Calculated properties

| formula | case | theory | remark | log10 of the net turnover frequency in s⁻¹ at 150 °C, neglecting competing reactions | log10 of the net turnover frequency in s⁻¹ at 250 °C, neglecting competing reactions | log10 of the net turnover frequency in s⁻¹ at 350 °C, neglecting competing reactions | log10 of the net turnover frequency in s⁻¹ at 450 °C, neglecting competing reactions |
|---|---|---|---|---|---|---|---|
| dried a-SiO₂ with strained, exposed Si sites and 1.4 free OH/nm² | reaction GeH4 → GeH3* + H* (with the H going to the surface's O, opening one of the surface's Si-O bonds), 1.45 nm² supercell, gas pressure 10 Pa | transition-state theory on ωB97M-V//r²SCAN+rVV10 | r2SCAN+rVV10 missed its lab check on sticking probabilities; one patch of a glass that a learned potential made; the slab has a lower form | -12.6 | -9.8 | -7.9 | -6.5 |